DFT results

* orthorhombic LaAuO3 (Ama2, no. 40): GGA-PBEsol lowest zone-centre optic mode frequency (negative when imaginary) 92.56 cm⁻¹, orientationally averaged electronic relative permittivity ε_r,∞ 5.735, polarization-averaged long-wavelength refractive index 2.395
* GaIn4P2As3 (Imm2), +1% biaxial strain in the (001) plane: GGA-PBEsol lowest zone-centre optic mode frequency (negative when imaginary) 43.87 cm⁻¹
* MgSnZn2Te4 (I-4): r2SCAN+rVV10+SOC reciprocal of the direction-averaged inverse hole effective mass 0.557 m0
* rhombohedral VPbO2 (R-3m, no. 166), +2% uniaxial strain along [1-100]: LDA net magnetization 0.43 μ_B/atom
* tetragonal ordered Cd0.25Hg0.75Te (P-4m2, no. 115): r²SCAN enthalpy of formation -0.29 eV per atom
* tetragonal LaCuSi3 (I4mm, no. 107): HSE DOS within ~0.2 eV of E_F 0.320 states/eV per atom
* zinc selenide, +1% uniaxial strain along [110]: r²SCAN ρ_calc 5.253 g/cm^3, average nearest-neighbor distance 2.454 Å, shortest Se–X distance (X in the first shell) 2.454 Å, longest Se–X distance (X = first-shell neighbor) 2.459 Å, average lateral strain -0.297 % [observed: unstrained ZnSe (cubic, F-43m): density = 5.26 g/cm³]
* rhombohedral NaLi2MoF6 (R-3, no. 148), +1.5% uniaxial strain along [0001]: MACE-MPA-0 (machine-learned potential) atomic volume 13.1 A^3/atom